Relaxed structures from a DFT study of MoO2Cl2 adsorbed on hydroxylated MgO(111), with 13.1 bridging OH per nm²

They can include metastable forms and reference structures, such as a clean host or a free molecule. Learned potentials proposed many of the starting structures, and made any amorphous part.

A slab (Cl2H24Mg36MoO50), relaxed in r2SCAN+rVV10 with the first 36 atoms held:
113
Lattice="10.2758 0 0 -5.1379 8.8991 0 0 0 30" pbc="T T F"
H 0.854 1.482 5
H 5.992 1.482 5
H 3.423 2.966 5
H 8.561 2.966 5
H 0.854 4.449 5
H 5.992 4.449 5
H -1.714 5.932 5
H 3.423 5.932 5
H 0.854 7.415 5
H 5.992 7.415 5
H -1.714 8.898 5
H 3.424 8.898 5
O 0.855 1.48 5.954
O 5.993 1.48 5.954
O 3.424 2.963 5.954
O 8.562 2.963 5.954
O 0.855 4.446 5.954
O 5.993 4.446 5.954
O -1.714 5.929 5.954
O 3.424 5.929 5.954
O 0.855 7.412 5.954
O 5.993 7.412 5.954
O -1.714 8.896 5.954
O 3.424 8.896 5.954
Mg 2.567 1.48 7.016
Mg 7.705 1.48 7.016
Mg -0.002 2.963 7.016
Mg 5.136 2.963 7.016
Mg 2.567 4.446 7.016
Mg 7.705 4.446 7.016
Mg -0.002 5.93 7.016
Mg 5.136 5.93 7.016
Mg -2.57 7.413 7.016
Mg 2.567 7.413 7.016
Mg -0.002 8.896 7.016
Mg 5.136 8.896 7.016
O 4.28 1.48 8.235
O 9.417 1.48 8.234
O 1.711 2.964 8.233
O 6.848 2.962 8.234
O -0.858 4.446 8.234
O 4.28 4.447 8.235
O 1.712 5.93 8.234
O 6.848 5.93 8.233
O -0.858 7.414 8.233
O 4.28 7.413 8.234
O -3.427 8.896 8.234
O 1.71 8.896 8.236
Mg 0.855 1.482 9.449
Mg 8.56 2.962 9.449
Mg 0.856 4.447 9.449
Mg -1.714 5.931 9.45
Mg 5.992 7.412 9.45
Mg 5.992 1.481 9.452
Mg 3.423 2.964 9.452
Mg 5.992 4.447 9.451
Mg 3.424 5.931 9.452
Mg 0.854 7.413 9.452
Mg -1.713 8.895 9.451
Mg 3.424 8.895 9.452
O 2.566 1.483 10.654
O 7.705 1.48 10.659
O -0.001 2.963 10.656
O 5.135 2.965 10.659
O 2.566 4.447 10.66
O 7.703 4.444 10.653
O 0 5.932 10.654
O 5.137 5.931 10.66
O -2.568 7.41 10.655
O 2.57 7.414 10.658
O -0.005 8.895 10.663
O 5.136 8.896 10.657
Mg 4.278 1.481 11.888
Mg 9.418 1.481 11.887
Mg 1.708 2.965 11.894
Mg 6.849 2.965 11.89
Mg -0.859 4.448 11.87
Mg 4.28 4.447 11.887
Mg 1.71 5.928 11.884
Mg 6.849 5.931 11.887
Mg -0.861 7.411 11.902
Mg 4.284 7.414 11.896
Mg -3.428 8.895 11.868
Mg 1.711 8.896 11.884
O 3.421 0.003 12.939
O 0.857 1.475 12.939
O 5.993 1.481 12.936
O -1.711 2.968 12.938
O 3.423 2.964 12.942
O 0.848 4.449 12.941
O 5.991 4.447 12.941
O -1.719 5.925 12.935
O 3.421 5.93 12.941
O -4.278 7.418 12.941
O 0.857 7.41 12.94
O 3.42 8.898 12.943
H 3.259 0.028 13.878
H 8.581 0.001 13.896
H 0.851 1.457 13.893
H 5.961 1.457 13.889
H -1.699 2.984 13.892
H 3.416 2.969 13.895
H 0.792 4.492 13.893
H 6.008 4.465 13.894
H -1.649 5.807 13.879
H 3.441 5.928 13.895
H -4.162 7.437 13.889
H 0.942 7.425 13.889
O -2.578 7.922 15.804
O -0.769 5.858 15.854
Cl 0.532 8.828 16.189
Mo -1.158 7.359 16.517
Cl -1.483 7.13 18.736

A slab (Cl2H24Mg36MoO50), relaxed in r2SCAN+rVV10 with the first 36 atoms held:
113
Lattice="10.2758 0 0 -5.1379 8.8991 0 0 0 30" pbc="T T F"
H 0.854 1.482 5
H 5.992 1.482 5
H 3.423 2.966 5
H 8.561 2.966 5
H 0.854 4.449 5
H 5.992 4.449 5
H -1.714 5.932 5
H 3.423 5.932 5
H 0.854 7.415 5
H 5.992 7.415 5
H -1.714 8.898 5
H 3.424 8.898 5
O 0.855 1.48 5.954
O 5.993 1.48 5.954
O 3.424 2.963 5.954
O 8.562 2.963 5.954
O 0.855 4.446 5.954
O 5.993 4.446 5.954
O -1.714 5.929 5.954
O 3.424 5.929 5.954
O 0.855 7.412 5.954
O 5.993 7.412 5.954
O -1.714 8.896 5.954
O 3.424 8.896 5.954
Mg 2.567 1.48 7.016
Mg 7.705 1.48 7.016
Mg -0.002 2.963 7.016
Mg 5.136 2.963 7.016
Mg 2.567 4.446 7.016
Mg 7.705 4.446 7.016
Mg -0.002 5.93 7.016
Mg 5.136 5.93 7.016
Mg -2.57 7.413 7.016
Mg 2.567 7.413 7.016
Mg -0.002 8.896 7.016
Mg 5.136 8.896 7.016
O -0.855 1.481 8.234
O 4.279 1.474 8.229
O 1.713 2.965 8.236
O 6.853 2.962 8.227
O -0.855 4.449 8.235
O 4.278 4.448 8.23
O 1.712 5.936 8.241
O 6.844 5.929 8.235
O -0.859 7.411 8.236
O 4.274 7.415 8.241
O -3.43 8.895 8.233
O 1.713 8.892 8.241
Mg 3.417 0.002 9.445
Mg 8.571 -0.001 9.442
Mg 5.989 1.488 9.44
Mg -1.715 2.971 9.449
Mg 3.422 2.956 9.447
Mg 5.997 4.444 9.447
Mg -1.724 5.919 9.445
Mg 3.424 5.93 9.445
Mg 0.853 7.413 9.443
Mg 0.862 1.48 9.453
Mg 0.853 4.442 9.451
Mg 5.993 7.412 9.456
O 7.718 1.478 10.644
O 5.141 2.951 10.616
O -2.58 7.41 10.647
O 2.566 1.471 10.66
O 0.003 2.969 10.657
O -2.568 4.448 10.656
O 2.571 4.47 10.657
O 0.006 5.94 10.666
O 5.108 5.932 10.662
O 2.567 7.417 10.721
O 0.001 8.878 10.663
O 5.129 8.898 10.666
Mg 6.86 0.061 11.825
Mg -0.85 1.495 11.835
Mg 4.293 4.405 11.819
Mg -0.901 7.385 11.798
Mg 4.277 1.497 11.909
Mg 1.707 2.956 11.919
Mg 6.833 2.983 11.909
Mg -0.859 4.428 11.924
Mg 1.694 5.9 11.86
Mg 6.848 5.915 11.925
Mg 4.313 7.404 11.887
Mg -3.408 8.887 11.915
O 5.997 1.471 12.909
O 8.559 2.916 12.935
O 3.41 2.977 12.888
O 0.862 4.463 12.941
O 5.958 4.462 12.901
O -1.674 5.944 12.928
O -4.277 7.41 12.931
O 0.819 1.443 12.95
O -1.628 8.846 12.958
O 0.97 7.485 13.1
O 3.38 8.818 13.062
O 3.274 6.124 13.209
H 0.263 7.966 13.563
H 8.985 0.405 13.752
H 3.584 3.169 13.833
H 5.704 4.401 13.842
H 3.353 0.049 13.897
H 6.042 1.468 13.868
H 0.909 1.557 13.896
H 8.496 2.982 13.888
H 0.978 4.532 13.891
H 3.608 5.461 13.9
H -1.725 5.95 13.883
H 5.879 7.35 13.882
Mo 2.38 7.455 14.723
O 1.552 8.837 15.257
Cl 4.278 4.304 15.4
O 1.623 6.185 15.52
Cl 4.399 7.796 15.789
